According to DFT-LDA, a two-dimensional (2D) nanosheet of Bi<sub>5</sub>SbTe<sub>9</sub> (biaxial strain ε<sub>∥</sub> = +1%) has an ionization potential of 5.52 eV. At the revTPSS level, a sheet of GeSb2Te4 (remark: doubtful) shows an ionization potential of 4.54 eV. According to DFT (PBEsol), a two-dimensional (2D) nanosheet of SnSb<sub>2</sub>Te<sub>4</sub> has an ionization potential of 4.87 eV. At the HSE06@PBE level, a two-dimensional (2D) nanosheet of indium monosulfide (InS) shows an ionization potential of 6.19 eV.